Computed values

Crystal & Space group & System & Theory & Result \\
\hline
argutite (GeO$_{2}$) & - & -3.6% (001) biaxial strain, out-of-plane dimension fixed & rigid-ion Morse (force field) & lowest optical phonon at the zone centre (negative if imaginary) 226.9 cm⁻¹ \\
Rb3AgBr4 & Pm-3m & - & PET-OMAD-S (machine-learned potential) & bulk modulus 22 GPa \\